DFT results

crystal; space group; case; method; E_form [eV]
RbZn2BO3Br2; R32; neutral zinc on the bromine site, 36-atom supercell, elemental reference states; GGA-PBEsol; 4.6
NaAcFeH6; P3m1; neutral sodium on the iron site, 54-atom supercell, elemental reference states; PET-OMat-S (machine-learned potential); 1.4
CaPd6In6; C2/m; neutral calcium on the indium site (6-fold site), 26-atom supercell, elemental reference states; r²SCAN; 0.2
MoNi6Al; P4/mmm; neutral molybdenum on the aluminum site, 32-atom supercell, elemental reference states; r²SCAN; 2.9